First-principles data

| crystal | case | method | remark | result |
|---|---|---|---|---|
| low-density a-InGaZnO₄ (ρ = 5.53 g/cm³) | O atom (bonded to 1 In and 3 Zn at 1.92 to 2.15 Å), defect-free quenched configuration #7 | LAK on r²SCAN geometries | such values missed their lab check; a learned potential made the glass | quadrupole coupling C_Q of ¹⁷O -1.85 MHz |
| non-crystalline In–Ga–Zn oxide with [In]:[Ga]:[Zn] = 4:1:1 | O atom (bonded to 4 In; 3.40 Å from the defect) at interstitial H (charge +1; as a hydroxyl; nearest metals Ga at 2.5 Å, In at 2.5 Å, In at 2.5 Å, Zn at 2.7 Å and In at 3.3 Å) | HSE06 on r²SCAN geometries | such values missed their lab check; a learned potential made the glass; the sign means little, as η is near 1 | quadrupole coupling C_Q of ¹⁷O -2.46 MHz |
| non-crystalline In–Ga–Zn oxide with [In]:[Ga]:[Zn] = 1:2:1 | O atom (bonded to 2 In, 1 Ga and 1 Zn at 1.99 to 2.22 Å), defect-free quenched configuration #4 | r2SCAN | such values missed their lab check; a learned potential made the glass | quadrupole coupling C_Q of ¹⁷O -2.00 MHz; field-gradient asymmetry η 0.59 |
| non-crystalline In–Ga–Zn oxide with [In]:[Ga]:[Zn] = 2:1:1 | O atom (bonded to 2 In and 2 Zn at 1.98 to 2.29 Å), defect-free quenched configuration #5 | r²SCAN with semicore states | such values missed their lab check; a learned potential made the glass | quadrupole coupling C_Q of ¹⁷O 0.88 MHz |
| amorphous In-Ga-Zn oxide (In:Ga:Zn = 2:1:2) | O atom (bonded to 2 In and 2 Zn; 2.90 Å from the defect) at interstitial H (charge -1; as H on metal; nearest metals Zn at 1.6 Å, Ga at 1.8 Å, In at 3.0 Å, Zn at 3.5 Å and In at 3.5 Å) | LAK on r²SCAN geometries | such values missed their lab check; a learned potential made the glass; usually not the lowest form at this charge; includes a lasting rearrangement of the glass | quadrupole coupling C_Q of ¹⁷O -1.65 MHz |
| amorphous InZnO_x (In/Zn = 1/5) | O atom (bonded to 1 In and 3 Zn; 2.39 Å from the defect) at interstitial H (charge +1; as a hydroxyl; nearest metals Zn at 2.3 Å, Zn at 2.4 Å, Zn at 2.4 Å, Zn at 2.5 Å and Zn at 2.9 Å) | LAK on r²SCAN geometries | such values missed their lab check; a learned potential made the glass; includes a lasting rearrangement of the glass | quadrupole coupling C_Q of ¹⁷O 1.59 MHz |
| non-crystalline In–Ga–Zn oxide with [In]:[Ga]:[Zn] = 1:3:2 | O atom (bonded to 3 Ga; 3.93 Å from the defect) at interstitial H (charge +1; as a hydroxyl; nearest metals Zn at 2.5 Å, In at 2.5 Å, Ga at 2.5 Å, Zn at 2.6 Å and In at 2.7 Å) | HSE06 on r²SCAN geometries | such values missed their lab check; a learned potential made the glass | quadrupole coupling C_Q of ¹⁷O 5.48 MHz |
| amorphous InZnO_x (In/Zn = 1/1) | O atom (bonded to 2 In and 1 Zn; 3.34 Å from the defect) at interstitial H (charge +1; as a hydroxyl; nearest metals Zn at 2.5 Å, Zn at 2.5 Å, In at 2.8 Å, In at 2.9 Å and In at 3.1 Å) | LAK on r²SCAN geometries | such values missed their lab check; a learned potential made the glass | quadrupole coupling C_Q of ¹⁷O 4.02 MHz |
| amorphous In-Ga-Zn oxide (In:Ga:Zn = 3:2:1) | O atom (bonded to 3 In and 1 Zn; 3.03 Å from the defect) at an O vacancy holding one H (charge -1; as H on metal; the missing O was bonded to 2 In and 2 Ga; nearest metals In at 2.0 Å, In at 2.3 Å, Ga at 2.3 Å, Ga at 2.3 Å and In at 2.9 Å) | r2SCAN | such values missed their lab check; a learned potential made the glass; it may ionize in a larger cell; metals trap two of the electrons, and in HSE06 such forms are almost never as stable as charge +1 | quadrupole coupling C_Q of ¹⁷O -1.93 MHz; field-gradient asymmetry η 0.46 |
| amorphous Ga-Zn oxide (Ga:Zn = 5:1) | O atom (bonded to 3 Ga; 3.18 Å from the defect) at interstitial H (charge +1; as a hydroxyl; nearest metals Ga at 2.4 Å, Ga at 2.6 Å, Ga at 2.6 Å, Ga at 2.8 Å and Ga at 3.4 Å) | HSE06 on r²SCAN geometries | such values missed their lab check; a learned potential made the glass; includes a lasting rearrangement of the glass | quadrupole coupling C_Q of ¹⁷O 6.45 MHz |
| amorphous In-Ga-Zn oxide (In:Ga:Zn = 5:1:6) | O atom (bonded to 2 In and 2 Zn; to 1 In and 2 Zn without the defect; 3.79 Å from the defect) at an O vacancy holding one H (charge +1; as H on metal; the missing O was bonded to 2 In and 2 Zn; nearest metals Zn at 2.0 Å, In at 2.3 Å, Zn at 2.4 Å, In at 2.5 Å and Zn at 2.9 Å) | r2SCAN | such values missed their lab check; a learned potential made the glass | quadrupole coupling C_Q of ¹⁷O 3.13 MHz; field-gradient asymmetry η 0.72 |
| amorphous InGaO_x (In/Ga = 2/1) | O atom (bonded to 2 In and 2 Ga; 2.82 Å from the defect) at an O vacancy holding two H (charge 0; as two H on metals; the missing O was bonded to 3 In and 1 Ga; nearest metals Ga at 1.9 Å, In at 2.2 Å, In at 2.3 Å, In at 2.5 Å and In at 3.4 Å) | r2SCAN | such values missed their lab check; a learned potential made the glass | quadrupole coupling C_Q of ¹⁷O -2.35 MHz; field-gradient asymmetry η 0.19 |
| amorphous InGaO_x (In/Ga = 1/2) | O atom (bonded to 3 In and 1 Ga; 3.63 Å from the defect) at interstitial H (charge -1; as a hydroxyl; nearest metals In at 2.6 Å, In at 2.7 Å, Ga at 2.9 Å, Ga at 3.0 Å and Ga at 3.2 Å) | LAK on r²SCAN geometries | such values missed their lab check; a learned potential made the glass; metals trap two of the electrons, and in HSE06 such forms are almost never as stable as charge +1; includes a lasting rearrangement of the glass | quadrupole coupling C_Q of ¹⁷O 2.36 MHz |
| amorphous InZnO_x (In/Zn = 5/1) | O atom (neighbours In at 2.14 Å (which has 6 O), In at 2.20 Å (5 O), In at 2.21 Å (6 O), In at 2.23 Å (6 O); 3.87 Å from the defect) at interstitial H (charge -1; as H on metal; nearest metals In at 1.9 Å, In at 2.0 Å, In at 2.7 Å, In at 2.9 Å and In at 3.4 Å) | HSE06 on r²SCAN geometries | such values missed their lab check; a learned potential made the glass; usually not the lowest form at this charge; includes a lasting rearrangement of the glass | quadrupole coupling C_Q of ¹⁷O -1.84 MHz; field-gradient asymmetry η 0.73 |
| am-Ga₂O₃ | O atom (bonded to 3 Ga; 2.92 Å from the defect) at interstitial H (charge -1; as H on metal; nearest metals Ga at 1.7 Å, Ga at 1.8 Å, Ga at 2.6 Å, Ga at 3.2 Å and Ga at 3.4 Å) | LAK on r²SCAN geometries | such values missed their lab check; a learned potential made the glass; usually not the lowest form at this charge | quadrupole coupling C_Q of ¹⁷O 6.18 MHz |
| non-crystalline In–Ga–Zn oxide with [In]:[Ga]:[Zn] = 5:1:3 | O atom (bonded to 3 In and 1 Zn at 2.05 to 2.48 Å), defect-free quenched configuration #4 | HSE06 on r²SCAN geometries | such values missed their lab check; a learned potential made the glass | quadrupole coupling C_Q of ¹⁷O 2.48 MHz |
| amorphous In-Ga oxide (In:Ga = 3:1) | O atom (bonded to 2 In and 1 Ga at 1.89 to 2.15 Å), defect-free, quenched sample 1 | LAK on r²SCAN geometries | such values missed their lab check; a learned potential made the glass | quadrupole coupling C_Q of ¹⁷O 3.57 MHz |
| amorphous In-Zn oxide (In:Zn = 2:1) | O atom (bonded to 4 In at 2.16 to 2.32 Å), defect-free, quenched sample 1 | r²SCAN with semicore states | such values missed their lab check; a learned potential made the glass | quadrupole coupling C_Q of ¹⁷O -1.95 MHz |
| non-crystalline In–Ga–Zn oxide with [In]:[Ga]:[Zn] = 4:2:3 | O atom (bonded to 2 In and 2 Zn at 1.96 to 2.22 Å), defect-free quenched configuration #2 | HSE06 on r²SCAN geometries | such values missed their lab check; a learned potential made the glass | quadrupole coupling C_Q of ¹⁷O -1.56 MHz |
| amorphous In-Ga-Zn oxide (In:Ga:Zn = 3:1:2) | O atom (bonded to 1 In and 2 Ga; 2.84 Å from the defect) at interstitial H (charge +1; as a hydroxyl; nearest metals Zn at 2.2 Å, Ga at 2.5 Å, In at 2.6 Å, In at 2.9 Å and In at 2.9 Å) | HSE06 on r²SCAN geometries | such values missed their lab check; a learned potential made the glass | quadrupole coupling C_Q of ¹⁷O 5.52 MHz |
| amorphous In-Ga-Zn oxide (In:Ga:Zn = 1:1:4) | O atom (bonded to 2 In, 1 Ga and 1 Zn at 1.88 to 2.36 Å), defect-free, quenched sample 4 | HSE06 on r²SCAN geometries | such values missed their lab check; a learned potential made the glass | quadrupole coupling C_Q of ¹⁷O 1.76 MHz |
| non-crystalline In–Ga–Zn oxide with [In]:[Ga]:[Zn] = 1:3:6 | O atom (bonded to 1 In, 1 Ga and 1 Zn; 2.90 Å from the defect) at an O vacancy (charge 0; the missing O was bonded to 1 Ga and 3 Zn; nearest metals Zn at 1.5 Å, Ga at 1.5 Å, Zn at 2.0 Å, Zn at 2.3 Å and Zn at 3.4 Å) | HSE06 on r²SCAN geometries | such values missed their lab check; a learned potential made the glass | quadrupole coupling C_Q of ¹⁷O 5.89 MHz |
| non-crystalline In–Ga–Zn oxide with [In]:[Ga]:[Zn] = 1:1:2 | O atom (neighbours Zn at 1.90 Å (which has 4 O), Zn at 1.91 Å (4 O), Zn at 1.97 Å (4 O); 3.0 Å from the defect) at an O vacancy holding one H (charge -1; as H on metal; the missing O was bonded to 2 Ga and 1 Zn; nearest metals Ga at 1.6 Å, Zn at 2.0 Å, In at 3.0 Å, Zn at 3.2 Å and Zn at 3.4 Å) | r2SCAN | such values missed their lab check; a learned potential made the glass; it may ionize in a larger cell; metals trap two of the electrons, and in HSE06 such forms are almost never as stable as charge +1; includes a lasting rearrangement of the glass | quadrupole coupling C_Q of ¹⁷O 4.67 MHz; field-gradient asymmetry η 0.37 |
| non-crystalline In–Ga–Zn oxide with [In]:[Ga]:[Zn] = 2:3:1 | O atom (bonded to 1 In and 2 Ga; 2.55 Å from the defect) at interstitial H (charge +1; as a hydroxyl; nearest metals Ga at 2.6 Å, Zn at 2.6 Å, Ga at 2.6 Å, Ga at 2.9 Å and Ga at 3.3 Å) | LAK on r²SCAN geometries | such values missed their lab check; a learned potential made the glass | quadrupole coupling C_Q of ¹⁷O 5.71 MHz |
| non-crystalline In–Ga–Zn oxide with [In]:[Ga]:[Zn] = 2:2:1 | O atom (bonded to 2 In and 2 Zn; 2.88 Å from the defect) at interstitial H (charge -1; as a hydroxyl; nearest metals Zn at 2.5 Å, In at 2.7 Å, Zn at 2.7 Å, In at 3.0 Å and Ga at 3.1 Å) | HSE06 on r²SCAN geometries | such values missed their lab check; a learned potential made the glass; metals trap two of the electrons, and in HSE06 such forms are almost never as stable as charge +1 | quadrupole coupling C_Q of ¹⁷O 2.67 MHz |
| amorphous InGaO_x (In/Ga = 1/1) | O atom (bonded to 1 In and 2 Ga; 3.19 Å from the defect) at an O vacancy holding one H (charge +1; as H on metal; the missing O was bonded to 2 In and 1 Ga; nearest metals In at 1.8 Å, In at 2.0 Å, Ga at 2.8 Å, In at 3.6 Å and Ga at 3.7 Å) | HSE06 on r²SCAN geometries | such values missed their lab check; a learned potential made the glass; includes a lasting rearrangement of the glass | quadrupole coupling C_Q of ¹⁷O 5.64 MHz |
| non-crystalline In–Ga–Zn oxide with [In]:[Ga]:[Zn] = 10:1:1 | O atom (bonded to 2 In and 1 Ga; 2.92 Å from the defect) at an O vacancy holding one H (charge +1; as H on metal; the missing O was bonded to 3 In; nearest metals In at 1.8 Å, In at 2.2 Å, In at 2.3 Å, In at 3.2 Å and In at 3.6 Å) | HSE06 on r²SCAN geometries | such values missed their lab check; a learned potential made the glass | quadrupole coupling C_Q of ¹⁷O 5.34 MHz |
| amorphous GaZnO_x (Ga/Zn = 2/1) | O atom (bonded to 2 Ga and 1 Zn; 1.71 Å from the defect) at interstitial H (charge -1; as a hydroxyl; nearest metals Zn at 2.4 Å, Zn at 2.5 Å, Zn at 2.6 Å, Zn at 2.8 Å and Ga at 2.8 Å) | r2SCAN | such values missed their lab check; a learned potential made the glass; metals trap two of the electrons, and in HSE06 such forms are almost never as stable as charge +1; includes a lasting rearrangement of the glass | quadrupole coupling C_Q of ¹⁷O 4.19 MHz; field-gradient asymmetry η 0.48 |